DFT results

| Formula | Symmetry | Theory | Remark | Energy of mixing ΔE_mix (reference states: Sr3Al2SnO9 and Ba3Al2SnO9, both in space group P-3m1) [meV per atom] |
|---|---|---|---|---|
| BaSr2Al2SnO9 | P-3m1 | LAK | doubtful: it includes the strain energy of another functional's geometry | 9.807 |
| Ba2SrAl2SnO9 | P-3m1, No. 164 | vdW-DF | doubtful: it includes the strain energy of another functional's geometry | 1.695 |